Q: What does the Boltzmann equation for a metal (r2SCAN, scaled by Ziman's formula, with PBEsol's spin-orbit correction) give for intermetallic CaGaSn in P6$_3$/mmc, no. 194?
A: The phonon-limited resistivity at 77 K by Ziman's formula is 8.48 μΩ cm.

Q: What does the Boltzmann equation for a metal (r2SCAN, scaled by Ziman's formula, with PBEsol's spin-orbit correction) give for TaNb$_5$C$_4$ (tantalum niobium carbide) in C2/m, no. 12?
A: The phonon-limited resistivity at 77 K by Ziman's formula is 3.71 μΩ cm.

Task: estimate the the Boltzmann equation for a metal (r2SCAN, scaled by Ziman's formula, with PBEsol's spin-orbit correction) result for β-Ta$_2$N.
Answer: phonon-limited resistivity at 77 K by Ziman's formula 5.38 μΩ cm

Q: What does the Boltzmann equation for a metal (r2SCAN, scaled by Ziman's formula, with PBEsol's spin-orbit correction) give for η-Hf$_3$N$_2$ (spin-orbit: if heavy)?
A: The phonon-limited resistivity at 77 K by Ziman's formula is 3.82 μΩ cm.

Task: estimate the the Boltzmann equation for a metal (r2SCAN, scaled by Ziman's formula, with PBEsol's spin-orbit correction) result for Hf2BN in Cmcm.
Answer: phonon-limited resistivity at 77 K by Ziman's formula 3.34 μΩ cm

Task: estimate the the Boltzmann equation for a metal (r2SCAN, scaled by Ziman's formula, with PBEsol's spin-orbit correction) result for HfAs (hafnium arsenide) in P2$_1$3, no. 198.
Answer: phonon-limited resistivity at 77 K by Ziman's formula 3.59 μΩ cm

Q: What does the Boltzmann equation for a metal (r2SCAN, scaled by Ziman's formula, with PBEsol's spin-orbit correction) give for Y4Mg3Sn in R-3m?
A: The phonon-limited resistivity at 77 K by Ziman's formula is 6.48 μΩ cm.

Q: What does the Boltzmann equation for a metal (r2SCAN, scaled by Ziman's formula, with PBEsol's spin-orbit correction) give for HfZr3N4 in Pm-3m (spin-orbit: if heavy)?
A: The phonon-limited resistivity at 77 K by Ziman's formula is 1.58 μΩ cm.

Task: estimate the the Boltzmann equation for a metal (r2SCAN, scaled by Ziman's formula, with PBEsol's spin-orbit correction) result for Hf4C2N in C2/m.
Answer: phonon-limited resistivity at 77 K by Ziman's formula 3.87 μΩ cm

Q: What does the Boltzmann equation for a metal (r2SCAN, scaled by Ziman's formula, with PBEsol's spin-orbit correction) give for Sc3TlB in Pm-3m?
A: The phonon-limited resistivity at 77 K by Ziman's formula is 14.70 μΩ cm.

Task: estimate the the Boltzmann equation for a metal (r2SCAN, scaled by Ziman's formula, with PBEsol's spin-orbit correction) result for intermetallic Pt$_7$Cu in Fm$\bar{3}$m, no. 225.
Answer: phonon-limited resistivity at 77 K by Ziman's formula 2.76 μΩ cm

Task: estimate the the Boltzmann equation for a metal (r2SCAN, scaled by Ziman's formula, with PBEsol's spin-orbit correction) result for HfGeSe in P4/nmm, no. 129.
Answer: phonon-limited resistivity at 77 K by Ziman's formula 3.69 μΩ cm

Task: estimate the the Boltzmann equation for a metal (r2SCAN, scaled by Ziman's formula, with PBEsol's spin-orbit correction) result for Th2C2As in C2/m (spin-orbit: if heavy).
Answer: phonon-limited resistivity at 77 K by Ziman's formula 5.36 μΩ cm

Q: What does the Boltzmann equation for a metal (r2SCAN, scaled by Ziman's formula, with PBEsol's spin-orbit correction) give for TiTa$_2$C$_3$ (titanium tantalum carbide) in Immm, no. 71?
A: The phonon-limited resistivity at 77 K by Ziman's formula is 1.87 μΩ cm.

Q: What does the Boltzmann equation for a metal (r2SCAN, scaled by Ziman's formula, with PBEsol's spin-orbit correction) give for ThSc4 in Cmmm?
A: The phonon-limited resistivity at 77 K by Ziman's formula is 20.29 μΩ cm.

Task: estimate the the Boltzmann equation for a metal (r2SCAN, scaled by Ziman's formula, with PBEsol's spin-orbit correction) result for Al$_2$Hf$_5$N$_3$ (aluminum hafnium nitride) in R$\bar{3}$m, no. 166.
Answer: phonon-limited resistivity at 77 K by Ziman's formula 4.95 μΩ cm